At the r²SCAN level, Y2Cu3AuGa4 (No. 115) shows an avg. Bader vol. (Y) of 16.0 Å3, an avg. Bader vol. (Cu) of 16.5 Å3, an avg. Bader vol. (Au) of 23.7 Å3 and an avg. Bader vol. (Ga) of 17.2 Å3. According to r2SCAN+rVV10, Ba3SrNi2 (C2/m) has a g(EF) of 0.66 per eV per atom. At the r²SCAN level, CrAu3 (Pmmn) shows a largest sphere-integrated spin magnetic moment of 3.81 μ_B. At the r²SCAN level, TiRhAuZn (P4mm) shows an electric field gradient Vzz at Zn of -0.30 ×10²¹ V/m², a (Vxx − Vyy)/Vzz at the Zn site of 0.00, an unsigned quadrupole coupling constant (QCC) of Zn of 0.893 MHz and a highest nuclear quadrupole resonance frequency of zinc of 0.268 MHz. According to r²SCAN, PrV2O6(IO3) (Pbcm) has an electric field gradient Vzz at I of -53.2 ×10²¹ V/m², a (Vxx − Vyy)/Vzz at the I site of 0.09, an unsigned quadrupole coupling constant (QCC) of I of 885 MHz and a highest nuclear quadrupole resonance frequency of iodine of 265 MHz. At the r²SCAN level, CaY3Ag4 (P4/mmm) shows an interband part of Im ε(ω) at a photon energy of 3 eV of 5.3 and an interband part of Im ε(ω) at a photon energy of 5 eV of 4.4. According to r²SCAN, Cs2GaP3O10 (No. 14) has a valence-band separation Ev1 − Ev2 of 0.00 eV. At the r²SCAN level, Ag4B9Se9 (P-1) shows an average volume per atom of 20.6 Å³ per atom. According to r²SCAN, VMnRu2 (P4/mmm) has a plasma frequency of 3.03 eV, an rms Fermi velocity ⟨v_F²⟩^(1/2) of 2.84 ×10⁵ m/s, a ρ·λ of 17.5 ×10⁻¹⁶ Ω m², a plasma frequency along the direction where it is lowest of 2.89 eV, a max. plasma freq. of 3.10 eV and a ρλ along the most favorable axis of 16.6 ×10⁻¹⁶ Ω m². At the r²SCAN level, SrPtUO6 (No. 163) shows an energy above the convex hull of 69 meV atom⁻¹, a crystal binding energy relative to isolated atoms of 5.77 eV per atom, a D_calc of 7.49 g/cc and an E_form (SOC) of -2.479 eV per atom. According to r²SCAN, Ba5Yb8Zn4O21 (No. 87) has a net spin moment of 0.00 μ_B/atom. At the r2SCAN+rVV10 level, C18H16Cl2 (No. 2) shows a distance between the nearest carbon and hydrogen atoms of 1.08 Å, a C–C nearest-neighbor distance of 1.34 Å and a distance between the nearest carbon and chlorine atoms of 1.75 Å. According to r²SCAN, Y6Mg23Te (Fm-3m) has an abs. cross section per particle volume (small sphere in water, 400–700 nm) of 16 μm²/μm³ and an abs. cross section per particle volume (small sphere in water, 700–1350 nm) of 4.2 μm²/μm³. At the r²SCAN level, K2Sc(CO3)(PO4) (P21/m) shows a n(K 3p) per atom summed over filled states of 6.0, a band center ε_3p − E_VBM of occupied K states of -11.48 eV, a n(Sc 3d) per atom summed over filled states of 1.1, a band center ε_3d − E_VBM of occupied Sc states of -3.30 eV, a n(C 2p) per atom summed over filled states of 1.4 and a band center ε_2p − E_VBM of occupied C states of -5.37 eV. At the HSE06 level, Ba11InAs9 (No. 45) shows a theoretical smallest direct band-gap energy Eg,dir of 1.53 eV and a theoretical E_gap with SO coupling of 1.48 eV. According to r2SCAN+U shifted to the HSE06 gap, Zn3Co2Fe12O24 (Imm2) has a real part of the refractive index for E ∥ a at 589 nm of 2.91, a refractive index n along [010] at λ = 589 nm of 3.39 and a n (E ∥ c, λ = 589 nm) of 2.66. At the r²SCAN level, Fe3Ge (No. 223) shows a plasma frequency of 4.43 eV, an rms Fermi velocity ⟨v_F²⟩^(1/2) of 5.37 ×10⁵ m/s, a ρ·λ of 17.5 ×10⁻¹⁶ Ω m² and a transport spin polarization of 87 %. According to r²SCAN, La6Co2In (Immm) has a g(EF) of 1.03 per eV per atom. According to r2SCAN+rVV10, C4H14Br2N2 (P21/c) has an unsigned quadrupole coupling constant (QCC) of Br of 25.7 MHz and a highest nuclear quadrupole resonance frequency of bromine of 14.1 MHz. According to HSE06, Li2NiTiO4 (No. 10) has a theoretical Eg of 3.14 eV. At the r2SCAN+rVV10 level, Ni(BrO4)2·6H2O (No. 147) shows an electron effective mass mn* (density of states) of 0.72 m0, a Nc at 300 K of 1.5e+19 cm⁻³, an energy of the next same-spin conduction band above the lowest conduction band of 0.79 eV, an opposite-spin CB edge relative to the overall CB minimum of 0.01 eV, a density of states effective mass of holes of 29 m0 and a 300 K effective density of valence-band states NV of 4e+21 cm⁻³. At the r²SCAN level, Mg2(SO3)(SO4) (No. 2) shows a me* at 14° from [1−11] of 0.80 m0, an electron effective mass me* (20° off the b-axis) of 1.1 m0 and an electron mass in a direction 17° away from the perpendicular to the b–c plane of 6.4 m0. At the r²SCAN level, LaWN3 (No. 99) shows an abs. cross section per particle volume (small sphere in water, 400–700 nm) of 4.1 μm²/μm³ and an abs. cross section per particle volume (small sphere in water, 700–1350 nm) of 2.9 μm²/μm³. According to r2SCAN+rVV10, NaSb (No. 14) has an electron mass in a direction 13° away from the perpendicular to the b–c plane of 0.28 m0, an effective electron mass in the b direction of 0.43 m0 and an effective mass of electrons at an angle of 13° to the crystallographic c axis of 0.46 m0.